DFT results

r2SCAN meta-GGA predicts that CdZnO2(11-20) (space group P3m1) (film 16.8 angstroms in thickness) has a surface energy of 0.78 J/m2.